Calculated properties

Formula  Case  Method  Remark  Thermochemical threshold at 0 K [eV]
gas-phase ion-pair formation e⁻ + GaMe(SMe) → GaMe⁺ + SMe⁻ + e⁻  -  ωB97M-V//ωB97X-D3(BJ)  not checked against measurements  7.76
the gas-phase dissociative ionization e⁻ + WOI2 → WOI + I⁺ + 2 e⁻  -  PBE0-D3(BJ)//ωB97X-D3(BJ)  not checked against measurements; includes a large, rough spin-orbit shift  13.75
electron-induced heterolysis SnCl(OH) → SnCl⁺ + OH⁻ in the gas phase  -  CCSD(T)//ωB97X-D3(BJ)  not checked against measurements  9.42
gas-phase dissociative ionization e⁻ + Htfac → tfac + H⁺ + 2 e⁻  parent molecule: trifluoroacetylacetone (enol), tfac: the neutral radical of the trifluoroacetylacetonato ligand  ωB97M-V//ωB97X-D3(BJ)  -  17.51